{"compound": "Mo2Zn", "space_group": "P-3m1", "system": "(10-10) surface, 19.1 Å thick", "method": "r²SCAN", "density of states within about 0.2 eV of the Fermi energy [states/eV per atom]": 0.580}
{"compound": "Ga4Ni3Sr3", "space_group": "R3m", "system": "(11-20) surface, 20.5 Å thick", "method": "r²SCAN+rVV10", "density of states within about 0.2 eV of the Fermi energy [states/eV per atom]": 0.519}
{"compound": "InPt2SbSr", "space_group": "P21/m", "method": "GGA-PBEsol", "density of states within about 0.2 eV of the Fermi energy [states/eV per atom]": 0.514}
{"compound": "MoTaW", "space_group": "Fmm2", "system": "(100) surface, 7.9 Å thick", "method": "GGA-PBEsol", "density of states within about 0.2 eV of the Fermi energy [states/eV per atom]": 0.990}
{"compound": "AgCa6Ga5", "space_group": "Cmmm", "system": "(010) surface, 7.7 Å thick", "method": "HSEsol", "remark": "doubtful", "density of states within about 0.2 eV of the Fermi energy [states/eV per atom]": 0.610}
{"compound": "Ag3Au2", "space_group": "Immm", "system": "(001) surface, 7.2 Å thick", "method": "GGA-PBEsol", "density of states within about 0.2 eV of the Fermi energy [states/eV per atom]": 0.283}
{"compound": "MoSiTa", "space_group": "Pnma", "system": "(100) surface, 10.2 Å thick", "method": "optB86b-vdW", "density of states within about 0.2 eV of the Fermi energy [states/eV per atom]": 0.744}
{"compound": "Mg4Pt3", "space_group": "R-3m", "method": "GAM", "density of states within about 0.2 eV of the Fermi energy [states/eV per atom]": 0.356}
{"compound": "CoGeZr2", "space_group": "P21/m", "system": "(110) surface, 9.0 Å thick", "method": "GGA-PBEsol", "density of states within about 0.2 eV of the Fermi energy [states/eV per atom]": 0.968}
{"compound": "Ni3Sb", "space_group": "I4/mmm", "method": "DFT-LDA", "density of states within about 0.2 eV of the Fermi energy [states/eV per atom]": 0.579}
{"compound": "MoV", "space_group": "Pm-3m", "system": "(110) surface, 8.6 Å thick", "method": "r²SCAN", "density of states within about 0.2 eV of the Fermi energy [states/eV per atom]": 0.884}
{"compound": "PdNiZnIn", "space_group": "F-43m", "system": "(110) surface, 10.9 Å film", "method": "GAM", "density of states within about 0.2 eV of the Fermi energy [states/eV per atom]": 0.539}